DFT results

H-covered Si0.75Ge0.25(001)-2×1, coherently strained to Si (−1.0% in-plane strain), reaction Si3H8(g) + H* → SiH3* + Si2H6(g) (exchange with a surface group; the molecule's Si atom gives one of its own H atoms to the leaving group, and takes the surface's) at a surface Si atom, 2.36 nm² surface cell
functional: transition-state theory on HSE06-D3(BJ)//r²SCAN+rVV10
remark: not checked against measurements; one random arrangement of the alloy
log10 of the rate of crossing the barrier in s⁻¹ (from the gas at 1 Torr, per free site, 400 °C): -8.6
log10 of the rate of crossing the barrier in s⁻¹ (from the gas at 1 Torr, per free site, 600 °C): -6.2
log10 of the rate of crossing the barrier in s⁻¹ (from the gas at 1 Torr, per free site, 800 °C): -4.7
log10 of the rate of crossing the barrier in s⁻¹ (from the gas at 1 Torr, per free site, 1000 °C): -3.6
log10 of the rate constant of crossing the barrier in s⁻¹ (from the adsorbed state, 400 °C): -1.4
log10 of the rate constant of crossing the barrier in s⁻¹ (from the adsorbed state, 600 °C): 1.9

amorphous SiO2 with 4.1 OH per nm², reaction [CH3O3S]* + Ru(EtCp)2 → EtCp* + [CH3O3S]Ru(EtCp) (Ru(EtCp)2 = bis(ethylcyclopentadienyl)ruthenium) at a full inhibitor layer of methanesulfonic acid (bound by MeSO3H + OH* → CH3SO3* + H2O; 3.4 per nm²), less one molecule per cell,, 1.45 nm² cell, gas at 10 Pa
functional: transition-state theory on HSE06-D3(BJ)//r²SCAN+rVV10
remark: not checked against measurements; from a constrained structure, not a true saddle; one patch of a glass that a learned potential made; the constraint may raise the top; the slab has a lower form; with estimated vibrations
log10 of the net rate per site in s⁻¹, ignoring competing reactions (150 °C): -42.1
log10 of the net rate per site in s⁻¹, ignoring competing reactions (250 °C): -34.7
log10 of the net rate per site in s⁻¹, ignoring competing reactions (350 °C): -29.6

formation of the WO2F⁺/F⁻ ion pair in electron collisions with free WO2F2 molecules
functional: ωB97M-V//ωB97X-D3(BJ)
remark: not checked against measurements
thermochemical threshold energy at 0 K: 12.56 eV

4H-SiC (P6_3mc, #186), Ni_{i} center, 4H polytype, charge +2, spin 1, about C3v symmetry, nucleus: Si with 4 C at 1.79 to 1.98 Å and 1 Ni at 2.15 Å, 2.15 Å from the atom with the most spin, mean of 3 alike
functional: HSE06 hybrid DFT
remark: the isotropic part lacks core polarization
isotropic ²⁹Si hyperfine coupling a: 1.69 MHz
axial ²⁹Si hyperfine coupling b (A∥ = a + 2b): 0.78 MHz